Mg2Cd2Se3Te [C2] | r2SCAN | cell length a: 13.74 Å | cell length b: 6.155 Å | unit-cell parameter c: 6.153 Å | conventional unit-cell parameter β: 116.4 deg
Y2VIr2Rh [C2/m] | HSE06 (remark: doubtful: it includes the strain energy of another functional's geometry) | heat of formation: -0.95 eV per atom